Calculated properties

[harmonic transition-state theory on optB88-vdW//rev-vdW-DF2] the reaction NH3* → NH2* + H* on Ru(10-15) precovered with 1.2 chd per nm², 1.69 nm² cell, chd: 1,3-cyclohexadiene (remark: the same calculation in rev-vdW-DF2 missed its lab check on clean surfaces' barriers): log10 of the forward rate constant in s⁻¹ (200 °C) = 3.0, log10 of the forward rate constant in s⁻¹ (300 °C) = 4.6, log10 of the forward rate constant in s⁻¹ (400 °C) = 5.7, log10 of the backward rate constant in s⁻¹ (300 °C, per site at unit coverages) = -0.9
[harmonic transition-state theory on optB88-vdW//rev-vdW-DF2] elementary step *N2H4 → 2 *NH2 on Ir(211) in the presence of 9.1 preadsorbed NH species per nm², 1.09 nm² cell (remark: the same calculation in rev-vdW-DF2 missed its lab check on clean surfaces' barriers; the barrier may be too high, as the path starts above the reactants' lowest state; the saddle has no imaginary mode on a rigid slab; the layer rearranges into a higher form than its reference, and a lower one may exist; the barrier may be too low, as DFT didn't follow the whole path): log10 of the forward rate constant in s⁻¹ (200 °C) = 3.7, log10 of the forward rate constant in s⁻¹ (300 °C) = 5.3, log10 of the forward rate constant in s⁻¹ (400 °C) = 6.4
[harmonic transition-state theory on r²SCAN+rVV10//rev-vdW-DF2] *SiCl2I → *SiCl2 + *I on the Co/Si-terminated CoSi2(110) facet (remark: the same calculation in rev-vdW-DF2 missed its lab check on barriers): log10 of the forward rate constant in s⁻¹ (200 °C) = 12.9, log10 of the forward rate constant in s⁻¹ (300 °C) = 12.9, log10 of the forward rate constant in s⁻¹ (400 °C) = 12.9, log10 of the backward rate constant in s⁻¹ (300 °C, per site at unit coverages) = 11.2
[harmonic transition-state theory on RPBE//rev-vdW-DF2] reaction MoCp2Cl2* → Mo(cyclo[CCHCHCHCH])CpCl2* + H* on Mo(110) precovered with 11.4 H per nm², 1.75 nm² cell (remark: an adsorbed state may be short-lived; may be too fast, as any rise to the separated fragments isn't counted): log10 of the forward rate constant in s⁻¹ (200 °C) = -0.4, log10 of the forward rate constant in s⁻¹ (300 °C) = 2.0, log10 of the forward rate constant in s⁻¹ (400 °C) = 3.6
[harmonic transition-state theory on rev-vdW-DF2] the reaction CCCHCHCHCC* → CCHCHCHCC* + C* on Rh(100) (remark: this method missed its lab check on barriers; the barrier may be far too high, as the path may not begin at the reactant's lowest pose): log10 of the forward rate constant in s⁻¹ (200 °C) = -1.5, log10 of the forward rate constant in s⁻¹ (300 °C) = 1.2, log10 of the forward rate constant in s⁻¹ (400 °C) = 3.1, log10 of the backward rate constant in s⁻¹ (300 °C, per site at unit coverages) = -4.6
[harmonic transition-state theory on optB88-vdW//rev-vdW-DF2] reaction MoH2Cp2* → MoH2(Cp)* + (Cp)* on Mo/Si-terminated tetragonal MoSi2(110) (remark: the same calculation in rev-vdW-DF2 missed its lab check on barriers): log10 of the forward rate constant in s⁻¹ (200 °C) = 9.7, log10 of the forward rate constant in s⁻¹ (300 °C) = 10.3, log10 of the forward rate constant in s⁻¹ (400 °C) = 10.7, log10 of the backward rate constant in s⁻¹ (300 °C, per site at unit coverages) = 10.7, log10 of the reaction probability per collision from the gas (300 °C) = 0.0
[harmonic transition-state theory on r²SCAN+rVV10//rev-vdW-DF2] reaction of adsorbed ZrCl4 with adsorbed AlH3 to adsorbed AlH3Cl and adsorbed ZrCl3 on Al-terminated D0₂₃-ZrAl3(110) (remark: the same calculation in rev-vdW-DF2 missed its lab check on barriers): log10 of the forward rate constant in s⁻¹ (200 °C, per site at unit coverages) = -1.3, log10 of the forward rate constant in s⁻¹ (300 °C, per site at unit coverages) = 1.2, log10 of the forward rate constant in s⁻¹ (400 °C, per site at unit coverages) = 3.0, log10 of the backward rate constant in s⁻¹ (300 °C, per site at unit coverages) = 8.6
[harmonic transition-state theory on optB88-vdW//rev-vdW-DF2] reaction AlH2(acac)* → AlH2* + acac* on Al-terminated NiAl(100), acac: acetylacetonate (remark: the same calculation in rev-vdW-DF2 missed its lab check on barriers; a bond is so stretched that an adsorbate may be little more than its pieces): log10 of the forward rate constant in s⁻¹ (200 °C) = 3.9, log10 of the forward rate constant in s⁻¹ (300 °C) = 5.6, log10 of the forward rate constant in s⁻¹ (400 °C) = 6.8
[harmonic transition-state theory on r²SCAN+rVV10//rev-vdW-DF2] reaction Ru(C6H6)(chd)* → Ru(chd)* + C6H6* on Al-terminated RuAl(100) precovered with 1.2 chd per nm², 1.61 nm² cell, chd: 1,3-cyclohexadiene (remark: the same calculation in rev-vdW-DF2 missed its lab check on clean surfaces' barriers; DFT didn't follow the whole path; may be too fast, as any rise to the separated fragments isn't counted): log10 of the forward rate constant in s⁻¹ (200 °C) = -4.2, log10 of the forward rate constant in s⁻¹ (300 °C) = -1.4, log10 of the forward rate constant in s⁻¹ (400 °C) = 0.5, log10 of the reaction probability per collision from the gas (300 °C, if the layer doesn't block it) = -11.7